Task: estimate the PBEsol result for Si: the Si(001) surface with 4 O added, structure 545af9.
Answer: energy from the start -1.51 eV